Computed values

Crystal, Symmetry, Method, Result
LaPtSi3, I4mm, r²SCAN, r2SCAN electron-phonon resistivity at 300 K in the lowest-resistivity direction 17.42 μΩ cm; resistivity anisotropy ρ_max/ρ_min (r2SCAN) 2.63; Ziman resistivity ρe-ph at T = 77 K (r²SCAN) 2.80 μΩ cm; temperature coefficient of the phonon-limited resistivity at 300 K in r2SCAN 0.386 % per K; Drude mean free time of electrons at 300 K from the r2SCAN functional 10.8 fs; plasma energy ħω_p (r2SCAN) 4.54 eV
Ta2TcMn, Fm-3m, r²SCAN, r2SCAN electron-phonon resistivity at 300 K in the lowest-resistivity direction 5.20 μΩ cm; resistivity anisotropy ρ_max/ρ_min (r2SCAN) 1; Ziman resistivity ρe-ph at T = 77 K (r²SCAN) 0.60 μΩ cm; temperature coefficient of the phonon-limited resistivity at 300 K in r2SCAN 0.384 % per K; Drude scattering time τ at 300 K 42.0 fs; plasma energy ħω_p (r2SCAN) 4.73 eV
BaMg2Si2, "I4/mmm, no. 139", r²SCAN, r2SCAN electron-phonon resistivity at 300 K in the lowest-resistivity direction 59.73 μΩ cm
D022 TaAl3, I4/mmm, r²SCAN, r2SCAN electron-phonon resistivity at 300 K in the lowest-resistivity direction 23.06 μΩ cm; resistivity anisotropy ρ_max/ρ_min (r2SCAN) 1.05; Ziman resistivity ρe-ph at T = 77 K (r²SCAN) 1.92 μΩ cm; temperature coefficient of the phonon-limited resistivity at 300 K in r2SCAN 0.42 % per K; Drude mean free time of electrons at 300 K from the r2SCAN functional 55.9 fs; plasma energy ħω_p (r2SCAN) 1.93 eV
CaMgNiAl3, "Cmcm, no. 63", r²SCAN, "r2SCAN electron-phonon resistivity at 300 K in the lowest-resistivity direction 7.75 μΩ cm; resistivity anisotropy ρ_max/ρ_min (r2SCAN) 2.98; resistivity due to phonon scattering at 77 K, calculated with Ziman's formula 1.59 μΩ cm; temperature coefficient of the phonon-limited resistivity at 300 K in r2SCAN 0.382 % per K; Drude mean free time of electrons at 300 K from the r2SCAN functional 17.5 fs; plasma energy ħω_p (r2SCAN) 4.55 eV"
Rh2Be, "I4/mmm, no. 139", r²SCAN, r2SCAN electron-phonon resistivity at 300 K in the lowest-resistivity direction 13.50 μΩ cm; resistivity anisotropy ρ_max/ρ_min (r2SCAN) 2.03; Ziman resistivity ρe-ph at T = 77 K (r²SCAN) 2.27 μΩ cm; temperature coefficient of the phonon-limited resistivity at 300 K in r2SCAN 0.371 % per K; Drude mean free time of electrons at 300 K from the r2SCAN functional 6.5 fs; plasma energy ħω_p (r2SCAN) 6.82 eV
Rb2Pd2PbSn, "Pm, no. 6", r²SCAN, r2SCAN electron-phonon resistivity at 300 K in the lowest-resistivity direction 40.60 μΩ cm; resistivity anisotropy ρ_max/ρ_min (r2SCAN) 124.64; Ziman resistivity ρe-ph at T = 77 K (r²SCAN) 21.47 μΩ cm; temperature coefficient of the phonon-limited resistivity at 300 K in r2SCAN 0.336 % per K; Drude mean free time of electrons at 300 K from the r2SCAN functional 6.6 fs; plasma energy ħω_p (r2SCAN) 2.91 eV
Sc3Be8P8, "P-3m1, no. 164", r²SCAN, r2SCAN electron-phonon resistivity at 300 K in the lowest-resistivity direction 23.51 μΩ cm; resistivity anisotropy ρ_max/ρ_min (r2SCAN) 8.42; Ziman resistivity ρe-ph at T = 77 K (r²SCAN) 2.14 μΩ cm; phonon-limited temperature coefficient of resistivity α (300 K) 0.453 % per K; Drude mean free time of electrons at 300 K from the r2SCAN functional 21.1 fs; plasma energy ħω_p (r2SCAN) 2.64 eV
ZrCuGa2, "P4/mmm, no. 123", r²SCAN, r2SCAN electron-phonon resistivity at 300 K in the lowest-resistivity direction 14.27 μΩ cm; resistivity anisotropy ρ_max/ρ_min (r2SCAN) 1.37; Ziman resistivity ρe-ph at T = 77 K (r²SCAN) 3.06 μΩ cm; temperature coefficient of the phonon-limited resistivity at 300 K in r2SCAN 0.355 % per K; Drude mean free time of electrons at 300 K from the r2SCAN functional 10.8 fs; plasma energy ħω_p (r2SCAN) 5.10 eV
CaRhH3, "Pm-3m, no. 221", r²SCAN, "r2SCAN electron-phonon resistivity at 300 K in the lowest-resistivity direction 1.93 μΩ cm; resistivity anisotropy ρ_max/ρ_min (r2SCAN) 1; resistivity due to phonon scattering at 77 K, calculated with Ziman's formula 0.14 μΩ cm; temperature coefficient of the phonon-limited resistivity at 300 K in r2SCAN 0.72 % per K; Drude mean free time of electrons at 300 K from the r2SCAN functional 66.2 fs; plasma energy ħω_p (r2SCAN) 6.19 eV"
YbIn3, "Pm-3m, no. 221", r²SCAN, r2SCAN electron-phonon resistivity at 300 K in the lowest-resistivity direction 9.91 μΩ cm; resistivity anisotropy ρ_max/ρ_min (r2SCAN) 1; Ziman resistivity ρe-ph at T = 77 K (r²SCAN) 2.10 μΩ cm; temperature coefficient of the phonon-limited resistivity at 300 K in r2SCAN 0.343 % per K; Drude scattering time τ at 300 K 17.5 fs; plasma energy ħω_p (r2SCAN) 5.31 eV
B2 RhBe, -, r²SCAN, "r2SCAN electron-phonon resistivity at 300 K in the lowest-resistivity direction 6.02 μΩ cm; resistivity anisotropy ρ_max/ρ_min (r2SCAN) 1; resistivity due to phonon scattering at 77 K, calculated with Ziman's formula 0.71 μΩ cm; temperature coefficient of the phonon-limited resistivity at 300 K in r2SCAN 0.40 % per K; Drude mean free time of electrons at 300 K from the r2SCAN functional 10.5 fs; plasma energy ħω_p (r2SCAN) 8.81 eV"